r2SCAN+rVV10 run on amorphous GeSe2, reaction Se-Se + H2 → Se-H + H-Se of one molecule with one Se-Se bond, at one 2.31 Å bond picked for a low transition state and for a low product, with the attacked Se bonded to 1 Se and 1 Ge, and the leaving Se to 1 Se and 1 Ge at an angle of 100° to the bond, before the molecule comes (remark: a learned potential made the glass) finished: Bader charge on Se at the site of attack = -0.17 e, QTAIM charge of the leaving Se atom = -0.20 e